formula & symmetry & case & functional & remark & result \\
\hline
L12 Pt$_{3}$Sn & Pm$\bar{3}$m & biaxially strained by +1% in the (111) plane & DFT-HSE06 & - & density of states within about 0.2 eV of the Fermi level 0.234 states/eV per atom; mean Fermi velocity 3.541 10⁵ m/s; energy relative to the unstrained cell 3.060 meV/atom; mean in-plane stress, positive in tension 3.015 GPa \\
YInCu & I4mm & - & PET-OMAD-S (machine-learned potential) & - & volume 20 Å³ per atom \\
Ba$_{2}$MgSe$_{2}$I$_{2}$ & I4/mmm & in the Ba$_{2}$MgS$_{2}$I$_{2}$ lattice & DFT-r2SCAN & - & calculated smallest direct gap 2.664 eV \\
SnSbAs$_{2}$ & Cm & - & SG4 & - & density of states within about 0.2 eV of the Fermi level 0.461 states/eV per atom; mean Fermi velocity 9.080 10⁵ m/s \\
Sc$_{4}$Al$_{3}$N$_{7}$ & R3m & - & HSE12s & - & calculated smallest direct gap 2.728 eV; hole mass (harmonic mean over directions) 0.456 m_e \\
PbMn2I6 & C2/m & - & rVV10 & without LO-TO splitting & highest zone-center phonon 152 cm⁻¹ \\
Ca$_{3}$Se$_{2}$Te & P$\bar{3}$m1 & 3 GPa & DFT-PBEsol & - & volume 26 Å³ per atom \\
MgCd2Se3 & Cmc21 & +1% biaxial strain in the (001) plane & PET-OMAD-S (machine-learned potential) & - & energy relative to the unstrained cell 1.251 meV/atom; mean in-plane stress, positive in tension 0.741 GPa \\